| Compound | Theory | Remark | E_segr vs the solute in its ground-state site in bulk W (<0 = bound) [eV] |
|---|---|---|---|
| fluorine diffusing along a symmetric Σ3 (111)[1-10] tilt grain boundary in BCC tungsten | r²SCAN | this method missed its lab check | -3.05 |